DFT results

| formula | symmetry | theory | largest local moment [μ_B] | J$_s$ [T] | min(E$_{non}$-FM) − E$_{FM}$ [meV per magnetic atom] |
|---|---|---|---|---|---|
| manganese hexafluorozirconate | P6$_3$/mmc | r2SCAN+U | 4.28 | 0.00 | -1 |